At the HSE06 on r²SCAN geometries level, an In atom (bonded to 5 O and 1 H; to 6 O without the defect; 2.30 Å from the defect) at an O vacancy holding one H (charge +1; as H on metal; the missing O was bonded to 2 In, 1 Ga and 1 Zn; nearest metals Ga at 1.8 Å, In at 2.2 Å, In at 2.3 Å, Zn at 2.4 Å and In at 3.6 Å) in amorphous InGaZnO4 (cooled at 270 K/ps) (remark: such values missed their lab check, which had only other elements; a learned potential made the glass) shows a C_Q(¹¹⁵In) of 226 MHz.